Lu$_2$Sc$_4$Al$_2$N (space group I4/mmm) / PBEsol / polycrystalline longitudinal sound velocity: 5.251 km/s / speed of sound (shear waves, polycrystal): 3.156 km/s / Debye temperature from elastic constants: 384.7 K
Zr$_2$TaVNb$_{12}$ (space group Imm2) / PBEsol / polycrystalline longitudinal sound velocity: 4.809 km/s / speed of sound (shear waves, polycrystal): 1.835 km/s / Debye temperature from elastic constants: 237.7 K
Sc4As2PSe (space group P4/mmm) / HSE06 / polycrystalline longitudinal sound velocity: 6.348 km/s / speed of sound (shear waves, polycrystal): 3.798 km/s / Debye temperature from elastic constants: 462.2 K
Cr$_2$ZrS$_4$ (space group C2/m) / PBEsol / polycrystalline longitudinal sound velocity: 6.060 km/s / speed of sound (shear waves, polycrystal): 3.473 km/s / Debye temperature from elastic constants: 444.2 K
Mg$_3$HgTe$_4$ (space group P$\bar{4}$3m) / PET-OMat-S (machine-learned potential) / polycrystalline longitudinal sound velocity: 3.240 km/s / speed of sound (shear waves, polycrystal): 1.529 km/s / Debye temperature from elastic constants: 156.4 K
strontium nitride hydride (space group Fd$\bar{3}$m) / LDA / polycrystalline longitudinal sound velocity: 4.910 km/s / speed of sound (shear waves, polycrystal): 2.993 km/s / Debye temperature from elastic constants: 372.8 K
InAlPSb (space group Cc) / PBEsol / polycrystalline longitudinal sound velocity: 4.724 km/s / speed of sound (shear waves, polycrystal): 2.597 km/s / Debye temperature from elastic constants: 288.1 K
stannic sulfide (space group Fd$\bar{3}$m) / MACE-MPA-0 (machine-learned potential) / polycrystalline longitudinal sound velocity: 4.254 km/s / speed of sound (shear waves, polycrystal): 2.494 km/s / Debye temperature from elastic constants: 286.0 K
zinc selenogallate (space group Fd$\bar{3}$m) / r2SCAN / polycrystalline longitudinal sound velocity: 4.500 km/s / speed of sound (shear waves, polycrystal): 2.328 km/s / Debye temperature from elastic constants: 277.8 K
InGa$_4$PAs$_4$ (space group Imm2) / PBEsol / polycrystalline longitudinal sound velocity: 4.846 km/s / speed of sound (shear waves, polycrystal): 2.772 km/s / Debye temperature from elastic constants: 321.6 K
SrPb$_2$Te$_2$Se (space group Immm) / PBEsol / polycrystalline longitudinal sound velocity: 3.258 km/s / speed of sound (shear waves, polycrystal): 1.810 km/s / Debye temperature from elastic constants: 187.8 K
CuAgB$_2$S$_4$ (space group I$\bar{4}$) / PBEsol / polycrystalline longitudinal sound velocity: 6.261 km/s / speed of sound (shear waves, polycrystal): 3.204 km/s / Debye temperature from elastic constants: 435.8 K
Rh2Ir5Pt (space group C222) / HSE06 / polycrystalline longitudinal sound velocity: 5.652 km/s / speed of sound (shear waves, polycrystal): 3.264 km/s / Debye temperature from elastic constants: 448.0 K
Mn$_2$PtAg (space group F222) / PBEsol / polycrystalline longitudinal sound velocity: 4.332 km/s / speed of sound (shear waves, polycrystal): 2.187 km/s / Debye temperature from elastic constants: 297.5 K
HfZrRuRh (space group F$\bar{4}$3m) / MACE-MPA-0 (machine-learned potential) / polycrystalline longitudinal sound velocity: 4.627 km/s / speed of sound (shear waves, polycrystal): 2.054 km/s / Debye temperature from elastic constants: 265.6 K
Mg$_2$Zn$_4$GeO$_8$ (space group I4/mmm) / PBEsol / polycrystalline longitudinal sound velocity: 6.835 km/s / speed of sound (shear waves, polycrystal): 3.701 km/s / Debye temperature from elastic constants: 567.8 K
Ta$_5$Fe (space group C2/m) / r2SCAN / polycrystalline longitudinal sound velocity: 4.209 km/s / speed of sound (shear waves, polycrystal): 2.026 km/s / Debye temperature from elastic constants: 264.6 K
Si$_8$Ge$_3$C$_3$Sn$_2$ (space group Pm) / PET-OMat-S (machine-learned potential) / polycrystalline longitudinal sound velocity: 6.222 km/s / speed of sound (shear waves, polycrystal): 3.527 km/s / Debye temperature from elastic constants: 443.4 K
SrCoRh$_4$P$_2$ (space group Immm) / PBEsol / polycrystalline longitudinal sound velocity: 5.648 km/s / speed of sound (shear waves, polycrystal): 2.924 km/s / Debye temperature from elastic constants: 396.8 K
Pd$_2$CoNi$_3$Sn$_8$ (space group P1) / PBEsol / polycrystalline longitudinal sound velocity: 4.458 km/s / speed of sound (shear waves, polycrystal): 2.308 km/s / Debye temperature from elastic constants: 291.6 K
RuCoNi (space group I4mm) / PBEsol / polycrystalline longitudinal sound velocity: 6.518 km/s / speed of sound (shear waves, polycrystal): 3.660 km/s / Debye temperature from elastic constants: 539.4 K
MnPt$_4$Zn$_3$ (space group Pmmm) / r2SCAN / polycrystalline longitudinal sound velocity: 4.413 km/s / speed of sound (shear waves, polycrystal): 2.228 km/s / Debye temperature from elastic constants: 306.0 K
HfSc$_2$Pt$_2$Ag$_3$ (space group Amm2) / PBEsol / polycrystalline longitudinal sound velocity: 4.149 km/s / speed of sound (shear waves, polycrystal): 2.156 km/s / Debye temperature from elastic constants: 272.3 K
BeHg$_3$TeS$_3$ (space group R3m) / PBEsol / polycrystalline longitudinal sound velocity: 3.406 km/s / speed of sound (shear waves, polycrystal): 1.672 km/s / Debye temperature from elastic constants: 193.7 K